{"formula": "Zr2SnPtTe8", "case": "2D form", "xc": "PW91", "DOS near EF (about ±0.2 eV) [states/eV per atom]": 0.379}
{"formula": "PtNiGa2", "sg": "P4/mmm", "case": "+1.2% biaxial strain in the (001) plane", "xc": "GGA-PBE", "DOS near EF (about ±0.2 eV) [states/eV per atom]": 0.468}
{"formula": "MoW2NbC4", "sg": "Pmm2, no. 25", "case": "at 5 GPa", "xc": "DFT-LDA", "DOS near EF (about ±0.2 eV) [states/eV per atom]": 0.349}
{"formula": "Ba2TaSnO6", "sg": "P4/mmm", "case": "+1.2% biaxial strain in the (001) plane", "xc": "GGA-PBEsol", "remark": "doubtful", "DOS near EF (about ±0.2 eV) [states/eV per atom]": 0.100}
{"formula": "Pt2PdNiGe4", "sg": "Pm", "xc": "GGA-PBEsol", "DOS near EF (about ±0.2 eV) [states/eV per atom]": 0.289}
{"formula": "Fe2Co3Pt3", "sg": "P-4m2, no. 115", "case": "ε_biax = +0.8% in the (001) plane", "xc": "AM05", "DOS near EF (about ±0.2 eV) [states/eV per atom]": 0.861, "near-EF spin polarization [%]": -42.22, "maximum local spin moment [μ_B]": 2.927, "E_strained − E_unstrained [meV per atom]": 1.477, "mean biaxial stress (tension positive) [GPa]": 2.293}
{"formula": "β′-AgZn", "sg": "Pm-3m", "xc": "PW91", "DOS near EF (about ±0.2 eV) [states/eV per atom]": 0.249, "Fermi-surface average of vF [10⁵ m/s]": 14.04}
{"formula": "TiPtNi2Si4", "sg": "Pm", "case": "+0.8% biaxial strain in the (001) plane", "xc": "r²SCAN", "DOS near EF (about ±0.2 eV) [states/eV per atom]": 0.310}
{"formula": "WTaSe3Te", "sg": "P3m1, no. 156", "case": "-2.4% [11-20] uniaxial strain, lateral dimensions fixed", "xc": "PBE+D3(BJ)", "DOS near EF (about ±0.2 eV) [states/eV per atom]": 0.723, "E_strained − E_unstrained [meV per atom]": 5.107, "uniaxial stress (tension positive) [GPa]": -2.189}
{"formula": "cubic perovskite SrNbO3", "sg": "Pm-3m", "case": "+2% uniaxial strain along [001]", "xc": "GGA-PBEsol", "DOS near EF (about ±0.2 eV) [states/eV per atom]": 0.239, "E_strained − E_unstrained [meV per atom]": 4.296, "uniaxial stress (tension positive) [GPa]": 5.583}
{"formula": "TaC", "sg": "P6_3/mmc, no. 194", "xc": "r²SCAN+D3(BJ)-ATM", "DOS near EF (about ±0.2 eV) [states/eV per atom]": 0.412, "isotropic shear modulus μ (Hill approximation) [GPa]": 71.26, "E_VRH [GPa]": 196.6, "relative energy (rocksalt phase = 0) [meV per atom]": 171.6, "measured": "TaC (B1, Fm-3m): shear modulus = 220 GPa (300 K); TaC (Fm-3m): Young's modulus = 550 GPa"}
{"formula": "InAlO3", "sg": "Pm-3m, no. 221", "case": "cell parameters taken from LaAlO3", "xc": "GGA-PBEsol", "DOS near EF (about ±0.2 eV) [states/eV per atom]": 0.284}